DFT results

According to HSE06, the (110) MgPtAgGa surface (F-43m, no. 216) (t_film = 11.1 Å) (remark: doubtful: it includes the strain energy of another functional's geometry) has an E_surf of 0.89 J/m^2.
According to r2SCAN, the (010) In2AlSb3 surface (Imm2, no. 44) (t_film = 13.5 Å) has an E_surf of 0.46 J/m^2.